First-principles data

1. (11-20)-oriented Ag3Al2Cu2 surface (space group R3m), 5.6 Å thick film: r2SCAN meta-GGA (remark: doubtful) average DOS within approximately ±0.2 eV of the Fermi level 0.284 states/eV per atom
2. (0 1 0)-oriented Mo3Nb2Ti surface (space group Cmm2), 9.0 Å thick film: MS-B86bl average DOS within approximately ±0.2 eV of the Fermi level 1.164 states/eV per atom